First-principles data

Calculations on Ca on Hf's site next to interstitial Cu in monoclinic HfO2 [P21/c] (charge +2, spin 1/2, about C1 symmetry, nucleus: Hf with 7 O at 2.07 to 2.18 Å, 2.07 Å from the atom with the most spin) with DD-PBE0 on HSE06 geometries (remark: the isotropic part lacks core polarization) yield an isotropic component of the ¹⁷⁷Hf hyperfine tensor of -21.2 MHz and a ¹⁷⁷Hf dipolar HFC A_dip (A∥ = A_iso + 2A_dip) of 0.84 MHz.